{"compound": "zero-bias junction of FE Hf0.5Zr0.5O2(001) (Pca2_1) with Ta-terminated TaN(111) on both sides", "system": "8 cation planes thick, ordered alloy, rock-salt TaN strained to fit the film, abrupt single-domain model, polarization counted from cubic fluorite, with 1/2 H added for each outermost cation at its top interface, polarized away from the top interface, at the interface that the polarization points toward", "method": "r2SCAN+rVV10", "remark": "not checked against measurements", "areal density of Hf(film)–Ta(electrode) contacts [per nm²]": 15.1, "minimum d(Hf–Ta) across the interface (film Hf, electrode Ta) [Å]": 2.91, "mean separation of film Hf and electrode Ta atoms in contact across the interface [Å]": 3.35}
{"compound": "amorphous SiO2 terminated with 2.1 OSiMe3 and 2.1 OH per nm²", "system": "O atom (in C3H6O2; bonded to H and C; donating an H bond to O) of reacted EtCOOH (turned into C4H9O2 (with CH3 from the slab, on Si)), surface coverage 0.69 nm⁻²", "method": "r2SCAN+rVV10", "remark": "one small patch, and a learned potential made the glass; the surface is metastable, as it has a lower form; other products may be lower", "bond length d(O-H) [Å]": 0.97, "bond length d(O-C) [Å]": 1.42, "H···O distance as donor D in D–H···O [Å]": 2.10, "vertical offset Δz from the highest non-H atom of the pre-adsorption surface [Å]": -1.3}
{"compound": "cubic diamond (carbon)", "system": "S_C-S_C associate, charge -2, Cs symmetry, atom: the defect's S, with 7 C and 1 S as neighbours", "method": "HSE06 at r2SCAN's lattice", "largest wavenumber from the one-atom partial Hessian (rest of the 96-site supercell frozen, one k-point) [1/cm]": 795}
{"compound": "Cu(iPr-amd) adsorbed on Al-terminated θ-CuAl2(001) precovered with 0.5 iPr-amd per nm²", "system": "1.83 nm² cell, iPr-amd: N,N'-diisopropylacetamidinate", "method": "optB88-vdW//rev-vdW-DF2", "remark": "the same calculation in rev-vdW-DF2 missed its lab check on clean surfaces", "adsorbate binding energy (negative = attractive) [eV]": -4.45, "ΔE_ads relative to the clean surface (positive = weaker adsorption) [eV]": -0.02}
{"compound": "amorphous InGaZnO4", "system": "metal atom (of those within 4 Å) whose 1s level changes most at an O vacancy (charge +2)", "method": "r2SCAN", "remark": "such values missed their lab check; a learned potential made the glass; some sites include a lasting rearrangement of the glass", "zinc-67 quadrupolar coupling magnitude C_Q averaged across 36 sites where the atom is zinc [MHz]": 35.9, "smallest absolute ⁶⁷Zn quadrupole coupling constant C_Q among 36 sites occupied by Zn [MHz]": 11.1, "36-site maximum of the magnitude of C_Q = eQV_zz/h for Zn-67 where the atom in question is Zn [MHz]": 58.4, "1σ variation over 36 Zn sites in the unsigned ⁶⁷Zn NMR quadrupolar coupling C_Q [MHz]": 14.2, "mean abs(C_Q) of ⁶⁷Zn over 13 sites coordinated by 3 O [MHz]": 50.5, "mean abs(C_Q) of ⁶⁷Zn over 23 sites coordinated by 4 O [MHz]": 27.7}
{"compound": "amorphous ternary oxide containing gallium and zinc in a mole ratio of 1 to 1", "system": "O atom (bonded to 2 Ga and 1 Zn; 2.55 Å from the defect) at interstitial H (charge +1; as a hydroxyl; nearest metals Ga at 2.3 Å, Ga at 2.3 Å, Zn at 2.4 Å, Ga at 2.7 Å and Zn at 3.0 Å)", "method": "HSE06 on r2SCAN geometries", "remark": "such values missed their lab check; a learned potential made the glass; includes a lasting rearrangement of the glass", "C_Q(¹⁷O) [MHz]": 2.99}
{"compound": "loss of one H atom from adsorbed (CH3)3CNH2 to the Mo(110) surface, leaving CH3C(CH2)(CH3)NH2* and H*, at an iodine precoverage of 5.3 atoms per nm²", "system": "cell cross-section 1.12 nm^2", "method": "harmonic transition-state theory on RPBE//rev-vdW-DF2", "remark": "any barrier to entering the layer is left out; may be too fast, as any rise to the separated fragments isn't counted", "log10 of the reactive sticking coefficient at 300 °C, neglecting site blocking by the layer": -22.5}
{"compound": "reaction RuCp2* → Ru(Cp)* + (Cp)* on Ru(0001) precovered with 3.8 CO per nm²", "system": "cell cross-section 1.59 nm^2", "method": "harmonic transition-state theory on rev-vdW-DF2", "remark": "this method missed its lab check on clean surfaces' barriers; any barrier to entering the layer is left out; the saddle is mainly another motion than the bond's breaking; may be too fast, as any rise to the separated fragments isn't counted", "log10 of the reactive sticking coefficient at 300 °C, neglecting site blocking by the layer": -2.3}
{"compound": "reaction CoCp(CO)* → Co(CO)* + (Cp)* on Co/Si-terminated CoSi2(110)", "method": "RPBE//rev-vdW-DF2", "remark": "this method puts whole depositions too far uphill", "ΔE_rxn (species adsorbed separately) [eV]": -0.52}
{"compound": "periclase (magnesium oxide)", "system": "H_i-Ti_Mg associate, charge -1, spin 1, about C3v symmetry, nucleus: Ti with 1 H at 1.69 Å and 6 O at 2.23 to 2.25 Å, part of the defect and with the most spin", "method": "HSE06", "remark": "transition-metal guests' couplings missed their lab check; much of the isotropic part may be the PAW potential's error; the orbital term is left out, and may be large", "smallest-magnitude principal value of the ⁴⁷Ti hyperfine tensor [MHz]": 35.5, "intermediate-magnitude principal value of the ⁴⁷Ti hyperfine tensor [MHz]": 35.5, "principal value of A(⁴⁷Ti) with the largest magnitude [MHz]": 48.0, "core-polarization contribution to the ⁴⁷Ti isotropic hyperfine coupling [MHz]": 48.7}
{"compound": "hydroxylated bixbyite In2O3(111), with 3.4 bridging OH per nm²", "system": "reaction O-GaEt2* + H2O → O-GaEt(OH)* + C2H6 (co-reactant's ligand exchange; following O-H* + GaEt3 → O-GaEt2* + C2H6; the grafted Ga is bonded to one O and one OH of the surface), 1.78 nm² cell", "method": "RPBE//r2SCAN+rVV10", "remark": "not checked against measurements", "reactant adsorption energy (negative if bound) [eV]": -0.42, "reaction energy after desorption of the gaseous product, relative to the separated reactants [eV]": -0.91, "energy of the separated products relative to the separated reactants, at the best site found [eV]": -1.43, "reaction energy to the adsorbed product state, referenced to the separated reactants, before desorption [eV]": -0.70, "energy of desorption of the gaseous product [eV]": -0.21}
{"compound": "bare Al(111) slab", "system": "Mo atom (in C6MoO5; bonded to 6 C) of reacted Mo(CO)6 (split into C6MoO5 (on Al) and O (on Al)), surface coverage 0.91 nm⁻²", "method": "r2SCAN+rVV10", "remark": "other products may be lower", "smallest bond length d(Mo–C) [Å]": 2.00, "longest Mo–C bond length [Å]": 2.34, "vertical offset Δz from the highest non-H atom of the pre-adsorption surface [Å]": 3.2}
{"compound": "amorphous Si42C10O64 cell representing H-free SiOC with 9 at.% C", "system": "reaction Si-O + CH3OH → Si-OCH3 + H-O of one molecule with one Si-O bond, mean value for 3 representative bonds", "method": "PBE0-D3(BJ) on r2SCAN+rVV10 geometries", "remark": "barely checked against measurements; the glass is a bond-switching model; probably about 0.2 eV too low, to judge by coupled cluster on molecules", "TS energy (relative to the isolated molecule and bare glass) [eV]": 1.68}
{"compound": "amorphous ternary oxide containing gallium and zinc in a mole ratio of 1 to 2", "system": "Ga atom (bonded to 5 O; 3.47 Å from the defect) at an O vacancy holding one H (charge +1; as H on metal; the missing O was bonded to 4 Zn; nearest metals Zn at 1.7 Å, Zn at 1.9 Å, Zn at 2.1 Å, Zn at 2.4 Å and Zn at 3.4 Å)", "method": "r2SCAN", "remark": "such values missed their lab check; a learned potential made the glass", "nuclear quadrupole coupling constant C_Q of ⁷¹Ga [MHz]": 21.0, "quadrupolar asymmetry": 0.48}
{"compound": "m-hafnium oxide", "system": "Ti_Hf-S_O associate, charge +2, on the O site with 3 Hf at 2.04 to 2.14 Å, atom: S with 1 O at 1.68 Å, 1 Ti at 2.33 Å and 5 Hf at 2.71 to 3.33 Å, part of the defect", "method": "r2SCAN", "net Bader charge on S in the ground state [e]": -0.01}
{"compound": "Si(110) surface whose outermost atoms are each bonded to one terminal H", "system": "ordered monolayer of the alkene C20H40 (Si-H* + R-CH=CH2 → Si-CH2CH2R*, R = octadecyl)", "method": "BEEF-vdW on rev-vdW-DF2 geometries", "remark": "not checked against measurements; a small difference, which magnifies errors", "incremental reaction energy per added molecule (3.19 → 4.79 nm⁻², negative if exothermic) [eV]": -1.9}
{"compound": "hydroxylated alpha-phase Al2O3 (0001) with 15.3 × 10¹⁴ bridging OH groups per cm²", "system": "O atom (in C4H10O2Si; bonded to C and Si; accepting an H bond from O; one of 2 alike) of the adsorbed product of the step O-H* + O-Si(OEt)3* → (O)2Si(OEt)2* + EtOH (earlier: Si(OEt)4 binds at O-H and loses OEt as EtOH), surface coverage 0.73 nm⁻²", "method": "r2SCAN on r2SCAN+rVV10 geometries", "remark": "the product may have lower forms", "net Bader charge of the oxygen atom in the ground state [e]": -1.39, "O Bader charge (core-hole state, incl. hole charge) [e]": -0.79, "change in adsorbate Bader electron population from the ground state to the core-hole state (overestimates electron transfer)": 0.15, "max–min spread in initial-state O 1s chemical shifts among like atoms [eV]": 0.05}
{"compound": "wurtzite aluminum nitride", "space_group": "P6_3mc", "system": "Ge_Al-Ge_Al associate, charge +1, spin 1/2, about Cs symmetry, nucleus: Al with 4 N at 1.88 to 1.90 Å, 6.23 Å from the atom with the most spin, mean of 2 alike", "method": "PBEsol on HSE06 geometries", "remark": "this charge is never the stable one; rough, as it's sensitive to the k-mesh; the isotropic part lacks core polarization", "a_iso(²⁷Al) [MHz]": 18.0, "²⁷Al dipolar hyperfine coupling b (A∥ = a_iso + 2b) [MHz]": 0.23}
{"compound": "amorphous ternary oxide containing indium and gallium in a mole ratio of 1 to 1", "system": "metal atom (of those within 4 Å) whose 1s level changes most at an O vacancy (charge +2)", "method": "HSE06 on r2SCAN geometries", "remark": "such values missed their lab check, which had only other elements; a learned potential made the glass; some sites aren't minima in HSE06; some sites include a lasting rearrangement of the glass", "average absolute ¹¹⁵In quadrupole coupling constant C_Q over 27 sites occupied by In [MHz]": 257, "smallest absolute ¹¹⁵In quadrupole coupling constant C_Q among 27 sites where the atom is In [MHz]": 105, "¹¹⁵In C_Q magnitude (max. of 27 In sites) [MHz]": 414, "¹¹⁵In C_Q magnitude std. dev. (1σ, 27 In sites) [MHz]": 74, "¹¹⁵In C_Q magnitude (mean of the 4 sites with 4 O neighbors) [MHz]": 307, "¹¹⁵In C_Q magnitude (mean of the 16 sites with 5 O neighbors) [MHz]": 244}
{"compound": "amorphous 1:4:1 indium-gallium-zinc oxide", "system": "Ga atom (bonded to 4 O; 3.37 Å from the defect) at an O vacancy (charge +2; the missing O was bonded to 2 Ga and 1 Zn; nearest metals Ga at 1.9 Å, Zn at 2.1 Å, Ga at 2.6 Å, Ga at 3.4 Å and Ga at 3.4 Å)", "method": "LAK on r2SCAN geometries", "remark": "such values missed their lab check; a learned potential made the glass; includes a lasting rearrangement of the glass; the sign means little, as η is near 1", "nuclear quadrupole coupling constant C_Q of ⁷¹Ga [MHz]": 10.1}
{"compound": "the gas-phase ligand exchange Ru(acac)2(CO)2 + SiH2I2 → Ru(acac)I(CO)2 + SiH2IOC(CH3)(CHC(CH3)(O))", "system": "acac: acetylacetonate", "method": "r2SCAN-D4//ωB97X-D3(BJ) (ωB97X-V for some structures)", "remark": "not checked against measurements", "enthalpy of activation at 298 K (singlet pathway, from separated reactants) [kJ mol⁻¹]": 71.2}
{"compound": "OH-functionalized 4H-SiC(0001) with one group per top-layer Si atom", "system": "band of the Si-O stretch of OH bonded to Si (the lower in wavenumber of 2 such; 6 modes per cell) at the reacting site before the step O-H* + Hf(NMe2)4 → O-Hf(NMe2)3* + HNMe2, supercell cross-section 1.0 nm²", "method": "rev-vdW-DF2", "remark": "an idealized termination", "average interatomic distance in the bonds that stretch [Å]": 1.670}
{"compound": "the aqueous cleavage of the Si-O bond of Si(NH2)3-OSiH3 (a cluster model of silicon oxynitride) by H2PO4⁻", "system": "3 further explicit waters, etchant at 1 mol/L, associative path", "method": "r2SCAN-D4/SMD//B3LYP-D4", "remark": "this method missed its lab check; probably overstates the barrier, as another protonated group would leave first", "largest free energy barrier at 25 °C measured from the reactants or any preceding minimum [kJ mol⁻¹]": 96.3, "log10 of the Eyring rate constant per bond (s⁻¹) at 25 °C and 1 M etchant": -4.1}
{"compound": "2H-tungsten diselenide", "space_group": "P6_3/mmc", "system": "P_Se-Nb_W associate, 2H polytype, at the measured lattice, charge 0, Cs symmetry, local vibrational mode: the 2nd highest of 3", "method": "HSE06", "harmonic frequency [1/cm]": 367}
{"compound": "diffusion of the interstitial N along the coincidence interface of Al-terminated θ-CuAl2(001) with Ta-terminated WC-type TaN(0001)", "system": "3:15 lattice match, 15° rotation, strains of 0.1% and -3.7% in TaN", "method": "r2SCAN", "remark": "this method missed its lab check; an idealized interface; some host atoms leave their sites in the lowest form", "migration barrier along [010] [eV]": 2.00, "migration barrier along [-100] [eV]": 2.00, "lowest-direction migration energy relative to bulk [eV]": 0.23, "migration barrier in the easiest direction minus the bulk's, plus the segregation energy [eV]": -0.23}
{"compound": "amorphous ternary oxide containing indium and zinc in a mole ratio of 5 to 1", "system": "O atom (of a hydroxyl; neighbours In at 2.23 Å (which has 6 O), In at 2.26 Å (5 O), In at 2.28 Å (5 O); H at 0.984 Å; 0.98 Å from the defect) at interstitial H (charge +1; as a hydroxyl; nearest metals In at 2.4 Å, In at 2.6 Å, Zn at 2.8 Å, In at 2.8 Å and In at 2.8 Å)", "method": "r2SCAN", "remark": "not checked against measurements; a learned potential made the glass; without the cell's charged background, about 0.2 eV higher per unit of positive charge; with the core hole its sign may differ", "initial-state ΔBE(O 1s) vs. the O mean in the defect-free film [eV]": 1.27, "defect-induced initial-state shift in the O 1s binding energy of the same atom [eV]": 1.68}
{"compound": "amorphous hydrogenated silicon carbonitride (a-SiCN:H) containing 21 at.% hydrogen (Si46N32C26H28 model)", "system": "reaction Si-C + H2 → Si-H + H-C of one molecule with one Si-C bond, single typical site prior to adsorption: bond length 1.9 Å, Si to be attacked with 3 N and 1 C neighbors, departing C with 1 H and 3 Si neighbors at 87°, 123° and 136° to the bond", "method": "r2SCAN+rVV10", "remark": "the glass is a bond-switching model", "Bader charge on the attacked Si atom [e]": 3.01, "Bader charge on the leaving C atom [e]": -2.06}
{"compound": "ZrC (zirconium carbide)", "space_group": "Fm-3m", "system": "vacancy-assisted Bi migration, occupying the Zr lattice site, associated with a missing Zr atom", "method": "optB86b-vdW on r2SCAN geometries", "remark": "not checked against measurements", "solute–vacancy binding energy (positive = attractive) [eV]": 3.36}
{"compound": "wurtzite Al0.67Sc0.33N with Si on 4.17% of the cation sites and C on 4.17% of the anion sites", "system": "stress-free, one quasi-random Al30Sc16Si2C2N46 cell, uniform polarization reversal through the layered hexagonal structure", "method": "PBEsol", "remark": "the same calculation in r2SCAN+rVV10 missed its lab check; real films switch at far lower fields", "Ec,int from the path's maximum slope, forward direction [MV/cm]": 10.9, "intrinsic coercive field from the maximum slope of the switching path, backward [MV/cm]": 9.5}
{"compound": "NbP (niobium phosphide)", "space_group": "I4_1md", "system": "self-supporting film (orientation (112), thickness 1.75 nm), thickness: 16 atomic layers, faces: nonequivalent, top termination: Nb, T: 300 K, current direction: [1-10], projection: atomic spheres", "method": "r2SCAN", "remark": "magnetic here, unlike the bulk, perhaps spuriously; functionals differ widely on its moments", "layer-resolved ballistic conductance fraction (layer 7 from the top, Nb plane) [%]": 6.7, "layer-resolved ballistic conductance fraction (layer 8 from the top, P plane) [%]": 0.4, "layer-resolved ballistic conductance fraction (layer 9 from the top, Nb plane) [%]": 6.4, "layer-resolved ballistic conductance fraction (layer 10 from the top, P plane) [%]": 0.4, "layer-resolved ballistic conductance fraction (layer 11 from the top, Nb plane) [%]": 7.0, "layer-resolved ballistic conductance fraction (layer 12 from the top, P plane) [%]": 0.4}
{"compound": "magnesium aluminate spinel", "system": "Ru_Mg defect, optimal growth conditions for doping, Ru at 0 eV and Mg at -4.45 eV on a chemical-potential scale where the pure elements are 0", "method": "r2SCAN with HSE06 band edges", "remark": "not checked against measurements", "E_form at the VBM (q = +2) [eV]": -2.87, "E_form at the VBM (q = +1) [eV]": -0.43, "E_form at the VBM (q = 0) [eV]": 3.18, "E_form at the VBM (q = -1) [eV]": 8.69, "E_form at the VBM (q = -2) [eV]": 15.84, "energy of defect formation with the Fermi level at the gap centre [eV]": 3.16}
{"compound": "elementary step BH3(ad) → BH2(ad) + H(ad) on acac-modified Ir(111) (ligand density 1.9 nm⁻²)", "system": "1.61 nm² cell, acac: acetylacetonate", "method": "optB88-vdW//rev-vdW-DF2", "remark": "the same calculation in rev-vdW-DF2 missed its lab check on clean surfaces' barriers; the saddle is mainly another motion than the bond's breaking; further bonds break past the saddle", "activation energy from the adsorbed reactant [eV]": 0.02, "reverse activation barrier from the separately adsorbed products [eV]": 0.01}